Computed values

[r²SCAN+rVV10] Rh5Co (space group P-3m1), (10-10) surface, 6.9 Å film (remark: doubtful): mean density of states in a window of roughly ±0.2 eV centred on EF = 1.349 states/eV per atom, degree of spin polarisation around EF = -8.42 %, maximum site-projected spin moment = 2.201 μB
[DFT-r2SCAN] ScZnCrO4 (space group Imma), neutral antisite zinc on the scandium sublattice, 28-atom host supercell: mean outward displacement of first-shell atoms from the defect site = 0.010 Å, maximum host-atom displacement = 0.051 Å
[HISS] Cs2IrOCl5 (space group Cmcm), (001)-oriented surface, 17.3 Å thick film: E_vac − E_VBM = 7.9 eV
[DD-r²SCANH] HfPt2S3Se3 (space group P3m1): computed largest eigenvalue gap in the neighborhood of the Fermi level = 0.823 eV, computed energy separation between the highest filled and lowest empty states = 0.823 eV
[DFT-HSE06] Pt2AuCu9 (space group P4/mmm), neutral Cu vacancy (site 1 of 4), 48-atom cell: mean density of states in a window of roughly ±0.4 eV centred on EF = 0.209 states/eV per atom
[DFT-PBEsol] MgPb3S3Se (space group Cm), (010) surface, 8.2 Å film: CBM depth below vacuum = 3.4 eV
[MS-PBEl] Pd4CoNi3Ge4 (space group I-42m) (remark: doubtful: it includes the strain energy of another functional's geometry): ΔHf = -0.5 eV per atom
[r²SCAN+rVV10] Zr5AgIn4 (space group P4/mmm), (101)-oriented surface, 9.2 Å thick film: work function φ = 3.8 eV
[r²SCAN+rVV10] beta′-MoO3, magnesium atom occupying a molybdenum lattice site (site 1 of 2), 1-in-8 replacement (remark: doubtful: it includes the strain energy of another functional's geometry): energy of substitution = 6.9 eV
[PBEsol+DMFT] LiMnCl3 (space group R-3): maximum PM-phase persistent d-shell moment = 4.858 μB, instantaneous d-shell moment (maximum over sites) = 4.872 μB
[DFT-r2SCAN] Mg2Ni4C (space group I41/amd), (001)-oriented surface, 5.6 Å thick film: work function φ = 4.1 eV
[DFT-HSE06] Pb3CdSe3Te (space group R3m), neutral Te-on-Se antisite (site 1 of 3), 32-atom cell, from the pure elements (remark: doubtful: it includes the strain energy of another functional's geometry): formation energy = 0.4 eV
[PBEsol+DMFT] ilmenite NiTiO3, hafnium atom occupying a titanium lattice site, 1-in-8 replacement (remark: not the ground state): maximum PM-phase persistent d-shell moment = 1.852 μB, instantaneous d-shell moment (maximum over sites) = 1.897 μB
[DFT-PBEsol] Pb4STeSe2 (space group P21/m) (remark: doubtful: the gap is so narrow that the bands may be inverted): me* = 0.11 m_e
[DFT-PBEsol] Heusler ScCu2Ga (space group Fm-3m), (110)-oriented surface, 4.3 Å thick film: specific surface energy = 1.5 J/m^2
[DFT-PBEsol] TiNbSb (space group I4mm), (100)-oriented surface, 3.5 Å thick film: specific surface energy = 1.9 J/m^2
[BEEF-vdW] VIrCuGa (space group F-43m), (110)-oriented surface, 18.9 Å thick film: work function φ = 4.9 eV
[PET-OMat-S (machine-learned potential)] SrTe3 (space group P-421m): C44 = 17.46 GPa, Hill-averaged Poisson ratio = 0.295, longitudinal acoustic velocity (polycrystalline average) = 3.053 km/s, aggregate shear-wave velocity VS = 1.645 km/s, Debye temperature (elastic) = 170.0 K
[N12] GaAlBi2 (space group R3m), (11-20)-oriented surface, 4.5 Å thick film: CBM depth below vacuum = 3.3 eV
[DFT-PBEsol] La4SnSbSe2 (space group P2/m), neutral Sb-on-Se antisite (site 1 of 2), 32-atom cell: mean density of states in a window of roughly ±0.4 eV centred on EF = 0.374 states/eV per atom
[mBEEF] InGa2AlSe6 (space group C2/c), (001)-oriented surface, 13.0 Å thick film (remark: doubtful: it includes the strain energy of another functional's geometry): specific surface energy = 0.2 J/m^2
[vdW-DF-cx] hexagonal InGaO3 (space group P63/mmc), Cr substituting for In, 1 in 6: net spin magnetic moment per cell = 3 μB, maximum site-projected spin moment = 2.823 μB
[DFT (LDA)] Ti6TlSnC2 (space group Fm-3m): computed band gap = 0.0 eV
[DFT-r2SCAN] B8P2As2BiSb3 (space group Pm): volume per atom = 16 Å³ per atom